Calculated properties

PBEsol run on ordered ZnS0.5Te0.5 (space group Cm) finished: harmonic average of the effective mass of holes over crystal directions = 0.247 m_0
MACE-MPA-0 (machine-learned potential) run on zinc-blende SiGe (space group F-43m) finished: Voigt–Reuss–Hill shear modulus = 42.90 GPa, VRH Young's modulus = 108.2 GPa, total energy with respect to the P3m1 structure = 7.37 meV atom⁻¹
PBE+D3(BJ) run on PbSnO2S (space group I4mm) finished: DOS within ~0.2 eV of EF = 0.378 states/eV per atom
r2SCAN run on HgMnTe2 (space group P-3m1) finished: DOS within ~0.2 eV of EF = 0.342 states/eV per atom, Fermi velocity averaged over the Fermi surface = 4.458 10⁵ m/s, electron spin polarization in an energy window around EF = 67.83 %, maximum local spin moment = 3.545 μ_B
PBE run on Sc6InN7 (space group R-3m), +4.5% (0001) biaxial strain, out-of-plane dimension fixed finished: computed smallest direct gap = 1.272 eV
PBEsol run on Ba2LaTaO6 (space group C2/m), +2% (001) biaxial strain, out-of-plane dimension fixed finished: harmonic average of the effective mass of holes over crystal directions = 1.874 m_0, E_strain = 10.20 meV atom⁻¹, average of the two in-plane principal stresses (tension taken as positive) = 5.181 GPa
GLLB-SC run on tetragonal PbTiO3 (space group P4mm), uniaxially strained by +2.4% along [110] finished: computed smallest direct gap = 3.377 eV
r²SCAN+D3(BJ) run on AuScNI (space group R3m) finished: computed bandgap = 0.2 eV